Calculated properties

Within PET-OMAD-S (machine-learned potential), Al substituting for Cd in antiperovskite Ni3CdC in Pm-3m (1 in 8) is found to have a ΔE_sub of -1.28 eV.